DFT results

SmPtSn (space group P-62m) | r²SCAN | ρ$_{calc}$: 11.48 g/cm^3 | energy relative to the most stable decomposition products: -130 meV/atom | density of states at the Fermi level: 0.29 per eV per atom
tetragonal Cd$_2$OS (space group I-42d) | r²SCAN | ρ$_{calc}$: 5.59 g/cm^3 | energy relative to the most stable decomposition products: 72 meV/atom | energy of cohesion: 2.95 eV per atom
Li3BiS3 (space group P-31m) | r²SCAN | ρ$_{calc}$: 3.84 g/cm^3 | energy relative to the most stable decomposition products: 53 meV/atom | energy of cohesion: 3.35 eV per atom
MnPdSO6 (space group P-31c) | r²SCAN+U | ρ$_{calc}$: 5.24 g/cm^3 | energy relative to the most stable decomposition products: 294 meV/atom
monoclinic Tc$_3$Tl$_2$S$_2$ (space group C2/m) | r²SCAN+rVV10 | ρ$_{calc}$: 9.51 g/cm^3 | energy relative to the most stable decomposition products: 315 meV/atom | energy of cohesion: 4.43 eV per atom | density of states at the Fermi level: 0.53 per eV per atom
monoclinic Pd$_2$GaTe (space group P2$_1$/c) | r²SCAN | ρ$_{calc}$: 8.94 g/cm^3 | energy relative to the most stable decomposition products: 32 meV/atom | energy of cohesion: 3.83 eV per atom | density of states at the Fermi level: 0.33 per eV per atom
tetragonal Sc$_2$CuSi$_2$ (space group P4/mbm) | r²SCAN | ρ$_{calc}$: 4.21 g/cm^3 | energy relative to the most stable decomposition products: 74 meV/atom | energy of cohesion: 4.94 eV per atom | density of states at the Fermi level: 0.51 per eV per atom
Sc3Ni3Zn (space group Cmcm) | r²SCAN | ρ$_{calc}$: 5.60 g/cm^3 | energy relative to the most stable decomposition products: 23 meV/atom | energy of cohesion: 4.39 eV per atom | density of states at the Fermi level: 0.56 per eV per atom
tetragonal SrMgIn$_3$ (space group I-4m2) | r²SCAN | ρ$_{calc}$: 5.42 g/cm^3 | energy relative to the most stable decomposition products: -17 meV/atom | energy of cohesion: 2.58 eV per atom | density of states at the Fermi level: 0.23 per eV per atom
cubic Pb$_2$Lu$_2$O$_7$ (space group Fd-3m) | r²SCAN | ρ$_{calc}$: 9.89 g/cm^3 | energy relative to the most stable decomposition products: 53 meV/atom | energy of cohesion: 5.36 eV per atom
monoclinic HfTeO$_5$ (space group C2/c) | r²SCAN | ρ$_{calc}$: 7.34 g/cm^3 | energy relative to the most stable decomposition products: -24 meV/atom | energy of cohesion: 5.45 eV per atom
AgHg2BSe4 (space group I-42m) | r²SCAN+rVV10 | ρ$_{calc}$: 7.30 g/cm^3 | energy relative to the most stable decomposition products: 40 meV/atom | energy of cohesion: 2.89 eV per atom